formula	case	theory	remark	result
pristine W(110)	reaction [C4H9S]* + Ta(NtBu)(NMe2)3 → NMe2* + [C4H9S]Ta(NtBu)(NMe2)2 (Ta(NtBu)(NMe2)3 = (tert-butylimido)tris(dimethylamido)tantalum) at a full inhibitor layer of butanethiol (bound by BuSH → C4H9S* + ½ H2; 6.1 per nm²), 1.48 nm² cell	optB88-vdW//r²SCAN+rVV10	not checked against measurements; an inhibitor lifts off the surface, over an unknown barrier; from a constrained structure, not a true saddle	ETS relative to the separated reactants 8.44 eV; transition-state energy relative to the adsorbed state 9.25 eV
TiN (100), bare	reaction [C4H9S]* + WF6 → F* + [C4H9S]WF5 at a full inhibitor layer of butanethiol (bound by BuSH → C4H9S* + ½ H2; 5.6 per nm²), less one molecule per cell,, 1.78 nm² cell	optB88-vdW//r²SCAN+rVV10	not checked against measurements; the reference layer relaxed to a lower form; the top may be a constrained point on the way into the layer	ETS relative to the separated reactants 0.03 eV
pristine Cu(111)	reaction [C8H17O3P]H* + HfCp(NMe2)3 → [C8H17O3P]Hf(C5H5)(NMe2)2* + HNMe2 (HfCp(NMe2)3 = (cyclopentadienyl)tris(dimethylamido)hafnium) at a full inhibitor layer of octylphosphonic acid (bound by OctPO3H2 → PC8H18O3* + ½ H2; 5.4 per nm²), less one molecule per cell,, 1.48 nm² cell	rev-vdW-DF2//r²SCAN+rVV10	not checked against measurements; a structure isn't fully relaxed; the reference layer relaxed to a lower form; the top may be a constrained point on the way into the layer	ETS relative to the separated reactants 3.84 eV
amorphous SiO2 film surface with an areal OH density of 4.1/nm²	dicarbonyl(methylcyclopentadienyl)(nitrosyl)molybdenum adsorbed on a full inhibitor layer of acetic acid (bound by AcOH + OH* → C2H3O2* + H2O; 3.4 per nm²), less one molecule per cell,, 1.45 nm² cell	r²SCAN+rVV10	not checked against measurements; one patch of a glass that a learned potential made; the slab has a lower form	molecular adsorption energy (negative if bound) -0.78 eV
amorphous Si3N4 film surface with NH2 and NH site densities of 4.3 and 4.3 nm⁻², respectively	reaction N-H* + HfCl4 → N-HfCl3* + HCl at a full inhibitor layer of octylphosphonic acid (bound by OctPO3H2 + NH2* → PC8H18O3* + NH3; 4.3 per nm²), 1.16 nm² cell, gas at 10 Pa	transition-state theory on optB88-vdW//r²SCAN+rVV10	not checked against measurements; from a constrained structure, not a true saddle; its edge-sharing tetrahedra may be unusually reactive; one patch of a glass that a learned potential made; the slab has a lower form; with estimated vibrations	decadic logarithm of the rate coefficient in s⁻¹ for reaction out of the adsorbed state at 250 °C -26.6
bare amorphous HfO2 substrate	reaction O-[C3H9Si]* + Hf(NMe2)4 → O-Hf(NMe2)3* + [C3H9Si]NMe2 (Hf(NMe2)4 = tetrakis(dimethylamido)hafnium) at a full inhibitor layer of (dimethylamino)trimethylsilane (bound by SiMe3(NMe2) → SiC3H9* + C2H6N*; 0.8 per nm²), 1.19 nm² cell	HSE06-D3(BJ)//r²SCAN+rVV10	not checked against measurements; one patch of a glass that a learned potential made	ETS relative to the separated reactants -0.79 eV; transition-state energy relative to the adsorbed state 1.32 eV; reaction energy before product desorption, relative to the separated reactants -2.30 eV; reaction energy from the separated reactants to the separated products -1.24 eV
pristine Ru(0001)	reaction [C4H9S]* + Ru(acac)2(CO)2 → [C4H9S]Ru(acac)2(CO)* + CO (Ru(acac)2(CO)2 = bis(acetylacetonato)dicarbonylruthenium) at a full inhibitor layer of butanethiol (bound by BuSH → C4H9S* + ½ H2; 5.7 per nm²), less one molecule per cell,, 1.57 nm² cell, gas at 10 Pa	transition-state theory on rev-vdW-DF2//r²SCAN+rVV10	not checked against measurements; from a constrained structure, not a true saddle; the final products' energy is unknown; with estimated vibrations	base-10 logarithm of the per-site net rate in s⁻¹ at 150 °C, assuming no competing reactions -55.6; base-10 logarithm of the per-site net rate in s⁻¹ at 250 °C, assuming no competing reactions -45.6; base-10 logarithm of the per-site net rate in s⁻¹ at 350 °C, assuming no competing reactions -38.8